Calculated properties

crystal; symmetry; system; method; remark; result
orthorhombic TaB (100) surface; Cmcm, no. 63; 9.8 Å film; LDA; -; density of states within about 0.2 eV of the Fermi level 0.520 states/eV per atom
tetragonal Rb2PtBr2I4; I4/mmm, no. 139; neutral interstitial Br (Br_i), 36-atom cell; WC; doubtful; "net spin moment of the cell 1 μB; largest spin moment on one atom 0.354 μB"
brownmillerite-type Ca2Al2O5; -; Ga on the Al site (GaAl) (6-fold site), 1 in 8; MS-B86bl; -; "calculated widest gap near the Fermi level 4.030 eV; calculated gap between filled and empty levels 4.030 eV"
hexagonal Nb2CN; P-6m2, no. 187; neutral N monovacancy (VN) (site 1 of 2), 48-atom cell, from the pure elements; PBEsol; -; defect formation energy 3.95 eV
HfSnPtSe6; -; Pb on the Sn site (PbSn) in a sheet, 1 in 4; PBEsol; -; "calculated widest gap near the Fermi level 0.447 eV; calculated gap between filled and empty levels 0.447 eV"
orthorhombic MgCd2SSe2; Imm2, no. 44; Sb on the Se site (SbSe), 1 in 10; r²SCAN; -; "net spin moment of the cell 1 μB; largest spin moment on one atom 0.305 μB"
hexagonal Co5Ge3; P6_3/mcm, no. 193; -; r²SCAN+rVV10; -; net moment 0.66 μB per atom
monoclinic Nb3Rh7 (100) surface; C2/m, no. 12; 13.7 Å film; r²SCAN; -; surface energy 2.47 J/m²
trigonal Na2ReI6; P-31m, no. 162; -; BEEF-vdW; not the ground state; largest spin moment on one atom 2.274 μB
tetragonal Mn4CuAl5 (110) surface; P4/mmm, no. 123; 3.9 Å film; PBEsol; -; "density of states within about 0.2 eV of the Fermi level 0.790 states/eV per atom; spin polarisation near the Fermi level -3.63 %; largest spin moment on one atom 2.695 μB"
hexagonal MnAl5 (10-10) surface; P6_322, no. 182; 8.2 Å film; r²SCAN; doubtful; work function 4.16 eV
In4AlN3P2; R3m; C substituting for N (next to 4 In), 11.1% C; PBEsol; -; density of states within about 0.4 eV of the Fermi level 0.099 states/eV per atom